Calculated properties

At the r2SCAN+SOC level, the (11-20) surface of Y2PTe [R-3m] (4.1 Å film) (remark: doubtful: it includes the strain energy of another functional's geometry) shows a surface energy of 1.0 J/m². According to DFT (PBEsol), the (11-20) surface of Co2PdNi [P-6m2] (5.1 Å film) has a surface energy of 2.3 J/m². According to HSE06 hybrid DFT, Zr₃Ag₅(110) surface [P4/mmm] (slab thickness = 11.8 Å) (remark: doubtful: it includes the strain energy of another functional's geometry) has a surface energy of 1.3 J/m². According to rVV10, the (110) surface of AgCl [P42/mnm] (22.5 Å film) (remark: doubtful: it includes the strain energy of another functional's geometry) has a surface energy of 0.2 J/m². At the DFT (PBEsol) level, Hf₃RuPd₂(110) surface [P4/mmm] (slab thickness = 9.0 Å) shows a surface energy of 1.8 J/m². According to DFT (PBEsol), K₂IrO₄(001) surface [C2/m] (slab thickness = 5.8 Å) has a surface energy of 0.4 J/m². At the PET-OMAD-S (machine-learned potential) level, the (100) surface of La2Pt2Au [P4/mbm] (11.5 Å film) shows a surface energy of 1.0 J/m². According to HSE06 hybrid DFT, the (11-20) surface of SrAgBi [P63mc] (4.9 Å film) (remark: doubtful: it includes the strain energy of another functional's geometry) has a surface energy of 0.6 J/m². According to EAM (force field), CoNiCu₂(11-20) surface [P-6m2] (slab thickness = 6.2 Å) has a surface energy of 1.9 J/m². At the SevenNet-l3i5 (machine-learned potential) level, Ba₂CaUO₆(010) surface [P2₁/c] (slab thickness = 6.1 Å) shows a surface energy of 0.9 J/m². According to DFT (PBEsol), VWGe₄(101) surface [P4/mmm] (slab thickness = 9.1 Å) has a surface energy of 1.8 J/m². According to SCAN+rVV10, La₆RuTe₅(100) surface [C2/m] (slab thickness = 11.0 Å) (remark: doubtful: it includes the strain energy of another functional's geometry) has a surface energy of 0.9 J/m². According to HSE06 hybrid DFT, the (010) surface of B3NPAs [Cm] (4.4 Å film) (remark: doubtful: it includes the strain energy of another functional's geometry) has a surface energy of 0.9 J/m². According to BEEF-vdW, the (100) surface of inverse trirutile Cr2WO6 [P42/mnm] (9.1 Å film) (remark: not the ground state; doubtful: it includes the strain energy of another functional's geometry) has a surface energy of 1.2 J/m². According to r2SCAN meta-GGA, IrCoNiAl₃(010) surface [Amm2] (slab thickness = 8.2 Å) has a surface energy of 2.0 J/m². At the PET-OMAD-S (machine-learned potential) level, SrCaZn₂Sn₂(11-20) surface [P3m1] (slab thickness = 7.0 Å) shows a surface energy of 0.8 J/m². At the PET-OMat-S (machine-learned potential) level, Y₇Pd₂S₂(010) surface [Imm2] (slab thickness = 14.9 Å) shows a surface energy of 1.2 J/m². At the DFT-LDA level, TiAl₅(010) surface [C2/m] (slab thickness = 17.1 Å) (remark: doubtful: it includes the strain energy of another functional's geometry) shows a surface energy of 1.0 J/m². According to r2SCAN meta-GGA, Sc₄AsTe₃(100) surface [I4/mmm] (slab thickness = 11.4 Å) has a surface energy of 0.4 J/m². At the r2SCAN+SOC level, SrCaAu₂Ga₂(11-20) surface [P-3m1] (slab thickness = 4.6 Å) (remark: doubtful: it includes the strain energy of another functional's geometry) shows a surface energy of 0.9 J/m². At the r2SCAN meta-GGA level, RaSrCdSb₂(110) surface [Cmc2₁] (slab thickness = 9.4 Å) shows a surface energy of 0.7 J/m². At the PET-MAD-S 1.6 (machine-learned potential) level, SrRhBi(100) surface [P2₁/m] (slab thickness = 10.9 Å) shows a surface energy of 0.5 J/m². At the HSE06 hybrid DFT level, fcc iridium(311) surface (slab thickness = 13.9 Å) (remark: doubtful: it includes the strain energy of another functional's geometry) shows a surface energy of 3.3 J/m². According to HSE06 hybrid DFT, MgPb₂S₂Se(11-20) surface [P3m1] (slab thickness = 10.1 Å) has a surface energy of 0.4 J/m².